Calculated properties

Measurements on S (Fddd) find a Young's modulus of 19.5 GPa. Measurements on S (orthorhombic, Fddd) find a shear modulus of 5.3 GPa (single crystal, 298 K, isotropic aggregate value).
Task: estimate the r2SCAN+D3(BJ) result for S (P3221).
Answer: shear modulus (Hill average) 8.50 GPa, Young's modulus (Hill average) 21.75 GPa, elastic constant C11 13.93 GPa, elastic constant C12 5.53 GPa, elastic constant C13 10.22 GPa and elastic constant C33 128.8 GPa

Task: estimate the AM05 result for a neutral Cu vacancy (site 3 of 3) in AgCu7 (Cmmm) (32-atom cell, Cu-rich) (remark: doubtful: it includes the strain energy of another functional's geometry).
Answer: formation energy 1.17 eV

Q: What does HSE06 give for a thin (001)-oriented layer of Co2Zr2Sc3 (about 15 Å thick (on the ordered crystal's own axes), with Lu for the outermost Sc)?
A: The calculated band gap is 0.00 eV.

Q: What does r2SCAN+SOC give for Ti4VC2N3 (R3m)?
A: The density of states within about 0.4 eV of the Fermi level is 0.394 states/eV per atom.